[DFT (r2SCAN)] IrFeMn6 (No. 123): elastic constant (C11) = 266 GPa, elastic constant (C12) = 21.7 GPa, elastic constant (C13) = 85.4 GPa, elastic constant (C33) = 195 GPa, elastic constant (C44) = 119 GPa, elastic constant (C66) = 43.8 GPa
[r²SCAN+U] CaTi2O9P2 (No. 62): hole mass (along b) = 3.5 m_e
[r²SCAN+rVV10] Y8As3PTe3 (R-3m): states at the Fermi level per eV per atom of its element (Y 4d) = 0.72, states at the Fermi level per eV per atom of its element (As 4s) = 0.003, states at the Fermi level per eV per atom of its element (As 4p) = 0.074, states at the Fermi level per eV per atom of its element (P 3p) = 0.037, states at the Fermi level per eV per atom of its element (Te 5s) = 0.003, states at the Fermi level per eV per atom of its element (Te 5p) = 0.086
[r²SCAN+U] gammas-FeLi2SiO4: field gradient Vzz (Fe) = 11.8 ×10²¹ V/m², field gradient's asymmetry (Fe) = 0.98, field gradient Vzz (Si) = -0.28 ×10²¹ V/m², field gradient's asymmetry (Si) = 0.81
[r²SCAN+rVV10] Li2Ca3Cl8 (Cmce): electrons per atom (filled shells, Cl 3p) = 5.8, band centre from the valence band top (filled shells, Cl 3p) = -1.29 eV
[DFT (r2SCAN)] Ru4VGe3 (No. 139): log moment slope with log volume = 1.72, hydrostatic bulk modulus = 242 GPa
[DFT (r2SCAN)] Pt8Pd2Rh (No. 12): plasma frequency = 5.69 eV, rms Fermi velocity = 3.70 ×10⁵ m/s, resistivity times mean free path = 6.72 ×10⁻¹⁶ Ω m², lowest plasma frequency = 5.42 eV, highest plasma frequency = 5.88 eV, resistivity times mean free path along best axis = 6.22 ×10⁻¹⁶ Ω m²
[DFT (r2SCAN)] TiZnSb (P4/nmm): field gradient Vzz (Ti) = 2.12 ×10²¹ V/m², field gradient's asymmetry (Ti) = 0.00, quadrupole coupling size (Ti) = 12.7 MHz, highest NQR line (Ti) = 2.71 MHz, field gradient Vzz (Zn) = -3.77 ×10²¹ V/m², field gradient's asymmetry (Zn) = 0.00
[DFT (r2SCAN)] IrNi2Ta (No. 123): electrons per atom (filled shells, Ta 5d) = 4.0, band centre from the Fermi level (filled shells, Ta 5d) = -4.22 eV, electrons per atom (filled shells, Ni 3d) = 8.8, band centre from the Fermi level (filled shells, Ni 3d) = -2.58 eV, electrons per atom (filled shells, Ir 5d) = 8.0, band centre from the Fermi level (filled shells, Ir 5d) = -4.10 eV
[DFT (r2SCAN)] SnNiMg (No. 129): width of hyperbolic range = 0.00 eV, mean interband ε2 from 800 to 2500 nm = 21
[DFT (r2SCAN)] Zn17MgSr (No. 160): volume = 15.8 Å³ per atom
[r²SCAN+U] FeSrF4 (No. 15): formation energy = -3.37 eV per atom
[r²SCAN+rVV10] C12H32CuF2N4O4 (P-1): mean Bader charge (N) = -1.17 e, mean Bader charge (H) = 0.24 e, mean Bader charge (Cu) = 1.00 e, mean Bader charge (C) = 0.21 e, mean Bader charge (O) = -1.25 e, mean Bader charge (F) = -0.81 e
[hybrid DFT (HSE06)] Sn3Hg2S8 (No. 12): computed least direct gap = 1.63 eV, computed band gap with spin-orbit coupling = 1.50 eV, computed least direct gap with spin-orbit coupling = 1.62 eV
[r²SCAN+rVV10] KBeVTe3 (P21/m): volume = 28.3 Å³ per atom
[DFT (r2SCAN)] Mg2IrAg (P4/mmm), 193Ir Mössbauer spectrum: isomer shift against Ir metal (Ir) = -0.24 mm/s
[DFT (r2SCAN)] NbRhIrZn (I-4m2): resistivity times mean free path along worst axis = 36.5 ×10⁻¹⁶ Ω m²
[DFT (r2SCAN)] Ni4UP2 (No. 136): mean Bader basin volume (U) = 17.8 Å³, mean Bader basin volume (Ni) = 10.9 Å³, mean Bader basin volume (P) = 14.3 Å³
[DFT (r2SCAN)] Zr2CSe (No. 160): mean Bader basin volume (Zr) = 13.4 Å³, mean Bader basin volume (C) = 15.2 Å³, mean Bader basin volume (Se) = 23.8 Å³
[r²SCAN shifted to the HSE06 gap + spin-orbit coupling] NpCoCaO6 (No. 163): refractive index at long wavelengths = 2.24, electronic permittivity = 5.01, refractive index at 589 nm = 2.38, birefringence at long wavelengths = 0.292, birefringence at 589 nm = 0.358, onset of direct absorption at 1 per μm = 2.52 eV
[hybrid DFT (HSE06)] CeTeS (Pnma): computed band gap = 0.00 eV
[DFT (r2SCAN)] SrPdPt3B (P6/mmm): volume = 16.7 Å³ per atom
[DFT (r2SCAN)] IrCo3 (No. 221): magnetisation = 1.69 T, spin polarisation at Fermi level = -55 %
[r²SCAN+rVV10] CaSn2Bi2 (R-3m): formation energy = -0.33 eV per atom